Simulation summary

Crystal	Space group	Functional	Formation energy [eV/atom]	observed
C49 zirconium disilicide	-	revPBE	-0.6	formation enthalpy = -0.549 eV/atom (C49, 298 K)
monoclinic K3SmAs2S8	C2/c	GGA-PBE	-0.9	-